First-principles data

According to ωB97M-V/SMD//B3LYP-D4, the third intermediate in the aqueous cleavage of the Si-O bond of Si(OH)3-OH by water (helped by HF) (3 further explicit waters, etchant at 1 mol/L, associative path; at this point: adduct) has a Wiberg bond index (WBI) for the Si-O bond to the departing group of 0.32, a q_IAO(central Si) of 1.89 e and a net atomic charge of the leaving O from IAO population analysis of -0.71 e.
According to RPBE on r2SCAN geometries, interstitial Ta (Taᵢ) diffusion in IrO₂ (P4₂/mnm) (remark: not checked against measurements; a structure wasn't relaxed in its final electronic state) has an energy barrier for migration parallel to [001] of 0.68 eV, an activation energy for migration in three dimensions of 0.92 eV and a highest saddle-point energy along the Ta diffusion path relative to bulk Ta of 1.00 eV.
At the HSE06 hybrid DFT level, In on Si's site with added H near the interface of pseudomorphic Si0.75Ge0.25 on Si(001) (3.4 Å into the Si0.75Ge0.25 from interface 1) (remark: one site in one model; shallow levels aren't counted) shows an equilibrium defect charge state across the full band gap of Si₀.₇₅Ge₀.₂₅ of 0.00 e.
According to r2SCAN+rVV10, a single Ag adatom on monolayer MoS2 under 3% of biaxial tension (remark: this method missed its lab check on barriers) has an adatom migration barrier for hopping in the most favorable direction of 0.069 eV.
According to B3LYP-D4/C-PCM, the second transition state in the aqueous cleavage of the Si-N bond of Si(NH2)2(OH)-NHSiH3 (a cluster model of silicon nitride) by HF2⁻ (2 further explicit waters, etchant at 1 mol/L, associative path; at this point: Si-F forms) has a Si–N(leaving group) distance of 1.761 Å, a magnitude of the imaginary wavenumber of 123 1/cm, an internuclear distance of the nascent Si–F bond of 2.308 Å and an angle of the bond being formed to the leaving-group bond of 172 °.
At the r2SCAN with HSE06 band edges level, a Sr_{Al} center in InAl₃P₄ (P-43m) (chemically ordered alloy, elemental reservoirs (Δμ_i = 0 for all species)) (remark: not converged with the cell's size; not checked against measurements) shows a midgap formation energy of 1.38 eV and a favoured charge state with the Fermi energy at the middle of the band gap of -1 e.
At the rev-vdW-DF2//r2SCAN+rVV10 level, the etch step *GeF2 + *O + HF(g) + HF(g) → *GeF2-F + *O-H + HF(g) (HF splitting its H-F bond over GeF2 and O, with a second HF as the proton's relay) on fluorinated (110) surface of rutile GeO₂, with terminal and bridging F at 5.6 and 5.6 nm⁻² respectively (initial-state d(Ge–O) = 1.84, 1.84, 1.86, 1.86 Å, d(Ge–F) = 1.92, 1.92 Å, 1.07 nm² surface cell) (remark: not checked against measurements; sensitive to the slab's thickness) shows a total adsorption energy of the two co-adsorbed reactants (negative for exothermic adsorption) of -0.64 eV.
According to r2SCAN on r2SCAN+rVV10 geometries, the reaction Na-O + H2 → Na-H + H-O of one molecule with one Na-O bond in amorphous-phase Na₂Si₂O₅ (at a representative 2.23 Å Na–O bond, with the attacked Na coordinated by 5 O, and the leaving O by 1 Si and 3 Na at 97°, 97° and 134° to that bond) (remark: barely checked against measurements; a learned potential made the glass; other bonds change too; probably about 0.2 eV too low, to judge by coupled cluster on molecules; the search is unsure in glasses with a metal; the attacked bond doesn't fully break) has an energy of the transition state with respect to the separated reactants (free molecule and glass) of 1.92 eV and an activation barrier ΔE‡ referenced to the molecule's most stable precursor state at the bond of 1.99 eV.
According to r2SCAN meta-GGA, Al₃Sc (Pm-3m) (L1₂ structure, superimposed hydrostatic pressure of 4 GPa, (111)[11-2] shear, other stresses relaxed, stress and strain relative to the pressurized cell) has a d(Al–Sc) of the most stretched bond at shear strain γ = 17.5% of 3.145 Å, a d(Al–Sc) of the most stretched bond at shear strain γ = 19.8% of 3.188 Å, a d(Al–Sc) of the most stretched bond at shear strain γ = 21% of 3.211 Å, a d(Al–Sc) of the most stretched bond at shear strain γ = 22.8% of 3.243 Å and a d(Al–Sc) of the most stretched bond at shear strain γ = 24.5% of 3.272 Å.
According to r2SCAN meta-GGA, Ge segregant at the O-terminated Ir(111)/SiO₂(0001) coincidence interface (SiO₂ as α-quartz) (substituting for Ir on the interface plane, one solute atom per 0.83 nm², matched at 13:4 surface cells, rotated by 13.9°, SiO2 strained by -0.4% and -0.4%) (remark: not checked against measurements; an idealized interface, with no sites tried inside the SiO2; the partner has distorted; may depend strongly on the coverage) has a solute binding energy relative to a substitutional site in bulk Ir, negative if bound of -1.64 eV.
At the r2SCAN ΔSCF on r2SCAN+rVV10 geometries level, a Cl atom (bonded to 2 In of the surface) of reacted SiCl4 (split into Cl3Si (on O) and Cl (on In)) on bare (111) slab of bixbyite-phase In₂O₃ (0.56 nm⁻² coverage) (remark: not checked against measurements; other products may be lower) shows a Cl 2p3/2 core-electron binding energy shift (ΔCEBE) relative to Cl bound to Si in an isolated SiCl₄ molecule of -3.36 eV, a Cl 2p3/2 CLS in the initial-state approximation, relative to Cl bonded to Si in isolated SiCl₄ molecules of -1.47 eV and a screening contribution to the Cl 2p3/2 binding energy shift with respect to Cl bound to Si in gaseous SiCl₄ of -1.89 eV.
According to r2SCAN meta-GGA, Mn replacing Sc at the coincidence heterointerface of Al₃Sc(111) and the Ta-terminated (0001) face of WC-prototype TaN (substituting for Sc 1.4 Å from the interface plane, one solute atom per 0.87 nm², matched at 1:4 surface cells, rotated by 0°, TaN strained by -1.6% and -1.6%) (remark: not checked against measurements; an idealized interface, with no sites tried inside the TaN) has a solute segregation energy, referenced to a substitutional site in bulk Al₃Sc (negative values favour segregation) of -0.62 eV.
According to rev-vdW-DF2, B occupying an interstitial site under the Al-terminated (110) surface of gamma-TiAl (indices of the four-atom cell, 1.5 B atoms/nm², most stable site 2.15 to 5 Å deep) (remark: this method missed its lab check on pure metals) has a boron absorption energy (gas reference: BH₃ minus 3/2 H₂, negative for exothermic uptake) of -0.85 eV and an energy relative to adsorbed B of -0.47 eV.
At the HISS level, a complex of one oxygen vacancy and 2 fluorine atoms near the interface of amorphous HfO₂ on single-layer MoS₂ (1.1 Å from interface 1 on the amorphous HfO₂ side) (remark: one site in one model; shallow levels aren't counted) shows a charge state stable throughout the bandgap of single-layer MoS₂ of 0.00 e.
According to B3LYP-D4/C-PCM, the intermediate in the aqueous cleavage of the Ge-O bond of Ge(OH)3-OH by F⁻ (3 further explicit waters, etchant at 1 mol/L, associative path; at this point: adduct) has a Ge–O(leaving group) distance of 1.814 Å, a new Ge–F bond length of 1.903 Å and an angle between the newly bound group and the leaving group at the reaction center of 88 °.
At the harmonic transition-state theory on rev-vdW-DF2 level, the bond-breaking step MoCl₄* → MoCl₃* + chlorine adatom on molybdenum (321) with a preadsorbed CH₃ density of 7.2 nm⁻² (slab area 1.11 × 10⁻¹⁴ cm² per cell) (remark: this method missed its lab check on clean surfaces' barriers; the layer rearranges into a higher form than its reference, and a lower one may exist; an adsorbed state may be short-lived; the saddle has no imaginary mode on a rigid slab; the search may have missed a lower arrangement of the layer; may be too fast, as any rise to the separated fragments isn't counted) shows a log₁₀ of the forward rate constant k_f (s⁻¹) at 200 °C of 9.5, a log₁₀ of the forward rate constant k_f (s⁻¹) at 300 °C of 10.1 and a log₁₀ of the forward rate constant k_f (s⁻¹) at 400 °C of 10.6.
According to r2SCAN meta-GGA, an In atom (bonded to 5 O; 2.90 Å from the defect) at an O vacancy (charge +2; the missing O was bonded to 1 Ga and 2 Zn; nearest metals Zn at 2.1 Å, Ga at 2.1 Å, Zn at 2.9 Å, In at 2.9 Å and Ga at 3.1 Å) in amorphous InGaZnO4 (cooled at 3 K/ps) (remark: such values missed their lab check, which had only other elements; a learned potential made the glass; includes a lasting rearrangement of the glass) has a C_Q(¹¹⁵In) of 171 MHz and a quadrupolar asymmetry of 0.27.
According to LAK on r2SCAN geometries, an O atom (neighbours Ga at 1.83 Å (which has 5 O), Ga at 1.92 Å (5 O), Ga at 1.96 Å (5 O); 2.17 Å from the defect) at an O vacancy holding one H (charge +1; as H on metal; the missing O was bonded to 3 Ga; nearest metals Ga at 1.6 Å, Ga at 2.8 Å, Ga at 3.0 Å, Ga at 3.1 Å and Ga at 3.3 Å) in Ga₂O₃ with an amorphous structure (remark: such values missed their lab check; a learned potential made the glass) has a ¹⁷O quadrupole coupling constant (C_Q) of 2.31 MHz and a quadrupolar asymmetry of 0.89.
According to PBEsol on r2SCAN geometries, Pt-for-Ru substitution in amorphous Ru₅₀Ti₅₀ (averaged over the different sites) (remark: the same calculation in r2SCAN missed its lab check; a learned potential made the glass; sites were chosen for an easy hop of the host's atom) has a vacancy-hop activation energy relative to Ru self-diffusion (migration barrier difference minus binding energy) of -0.30 eV.
According to r2SCAN on r2SCAN+rVV10 geometries, a Ta atom (bonded to 5 Cl, and to F of the surface) of intact adsorbed TaCl5 on fluorine-passivated Si(100)-2×1 surface with a single F on every dimer atom (0.85 nm⁻² coverage) (remark: less sure, as electrons probably drifted into a level that the hole pulls down) has a Bader charge on Ta in the core-hole state, including the charge of the hole of 2.19 e and a ΔN_Bader of the adsorbate (core-hole state minus ground state, overestimates charge transfer) of 0.40.
At the r2SCAN meta-GGA level, the 13 O atoms (those within 4 Å of the defect) at an O vacancy (charge 0; the missing O was bonded to 4 In; nearest metals In at 1.6 Å, In at 2.2 Å, In at 2.2 Å, In at 2.6 Å and In at 3.6 Å) in a-InGaO (In:Ga = 2:1) (remark: not checked against measurements; a learned potential made the glass) shows a mean O 1s binding energy shift in the initial-state approximation, relative to the same atoms without the defect of 0.08 eV.
According to optB88-vdW on rev-vdW-DF2 geometries, an ordered monolayer of the phosphonic acid C6H7O3P (R-PO(OH)2 → RPO3* + H2, R = phenyl) on clean Ir(111) (coverage 4.49 molecules nm⁻², 2 per surface cell) (remark: not checked against measurements; noisy by about 0.05 eV) has a work function of the unfunctionalized surface of 5.77 eV.
At the r2SCAN+rVV10//rev-vdW-DF2 level, the reaction Al(iPr-amd)Cl* → AlCl* + iPr-amd* on Al-terminated Ni2Al3(10-11) (iPr-amd: N,N'-diisopropylacetamidinate) (remark: the same calculation in rev-vdW-DF2 missed its lab check) shows a forward barrier E_a,fwd, referenced to the adsorbed reactant of 1.32 eV.
At the LAK on r2SCAN+rVV10 geometries level, I-doped 2H-MoS₂ (P63/mmc) with 2.08% of S sites substituted (7.7×10²⁰ cm⁻³) (layered bulk crystal, periodic neutral dopants, pristine r2SCAN+rVV10 cell, no SOC) (remark: not checked against measurements) shows a calculated E_g (undoped host) of 1.080 eV.
At the rev-vdW-DF2 level, solid TiZr(C5H11NO2)3(C3H7O)2 (C5H11NO2 has SMILES CN(CC[O-])CC[O-], C3H7O has SMILES CCC[O-]) (molecular crystal, space group C2/c, 4 formula units per primitive cell, an ordered model of a disordered crystal) shows a mass per unit volume of 1.499 g cm⁻³ and a lattice repeat distance along the unique axis of 10.317 Å.
According to binary-encounter-Bethe (BEB) theory on Hartree-Fock orbitals with an ωB97M-V threshold, gaseous Al(iPr)3 (name: triisopropylaluminium) (remark: this method missed its lab check) has a total electron-impact ionization cross section at the peak of 28.1 Å².
According to HISS, interstitial O near the interface of HfO2 on GaN(0001) (4.4 Å into the amorphous HfO2 from interface 2, the N face, (000-1), of GaN against HfO2, bonded to 3 Hf + 1 O at charge 0, bonded to 4 Hf at charge -2) (remark: one site in one model; includes a wider rearrangement of the stack; not converged with the cell's size; the same calculation in HSE06 missed its lab check) has a trap energy E_T − E_V for the 0/-2 transition, with respect to the GaN valence band of 1.26 eV.
At the HSE06 hybrid DFT level, Tc on Zr's site in monoclinic ZrO2 (P21/c) (charge -1, spin 1, about C1 symmetry, nucleus: O with 3 Zr at 2.09 to 2.16 Å, 2.71 Å from the atom with the most spin) shows a ¹⁷O hyperfine coupling (A_xx + A_yy + A_zz)/3 of -13.1 MHz, a uniaxial hyperfine constant b of the oxygen-17 nucleus (A∥ = a + 2b) of -2.60 MHz, a ¹⁷O quadrupole coupling constant of 1.53 MHz, a η_EFG of 0.48, a Voronoi spin population of the atom of 0.040 electrons and a PAW-sphere s spin population of the atom of 0.003 electrons.
At the optB88-vdW on rev-vdW-DF2 geometries level, an ordered monolayer of the phosphonic acid C6H6F9O3P (R-PO(OH)2 → RPO3H* + ½ H2, R = 1H,1H,2H,2H-perfluorohexyl) on clean Cu(100) (coverage 2.25 molecules nm⁻², 1 per surface cell) (remark: not checked against measurements) shows a grafting energy per molecule from the vapour onto the ungrafted surface (favourable when negative) of -2.15 eV.
According to LAK on r2SCAN geometries, ZnSe (F-43m) with Br on 3.12% of the Se sites (6.9×10²⁰ cm⁻³) (periodic array of neutral dopants, at the undoped r2SCAN lattice, no spin-orbit coupling) (remark: the same calculation in HSE06 missed its lab check) has a calculated ΔE_g on doping (host-like band edges) of -0.008 eV.
At the r2SCAN+rVV10 level, a shorted capacitor of wurtzite AlN (0001) between Pt(111) electrodes (8 cation planes thick, fcc Pt strained to fit the film, single domain, with 1/3 F added for each outermost cation at its top interface, polarized toward the top interface, planes counted from the interface that the polarization points away from) (remark: not checked against measurements; an electrode reconstructed) shows a PDOS of cation plane 1 at the Fermi level of 0.0062 per eV per cation, a PDOS of cation plane 2 at the Fermi level of 0.0011 per eV per cation, a PDOS of cation plane 3 at the Fermi level of 0.00012 per eV per cation, a PDOS of cation plane 4 at the Fermi level of 1.3e-05 per eV per cation, a PDOS of cation plane 5 at the Fermi level of 1.5e-05 per eV per cation and a PDOS of cation plane 6 at the Fermi level of 0.00014 per eV per cation.
At the HSE06 hybrid DFT level, a Ge atom (bonded to 1 N at 1.92 Å and 3 Ge at 2.49 to 2.57 Å; bonded to the added N; 1.8 Å into the Ge from the interface) at a Ge dangling bond (backed by three Ge) with N in place of the Ge (charge -2; 1.2 Å into the Ge from the interface) in a stack of Al₂O₃-on-germanium system with (001) substrate orientation (remark: one small model of the interface) shows a ground-state intrinsic atomic orbital (IAO) charge on the germanium atom of 0.29 e.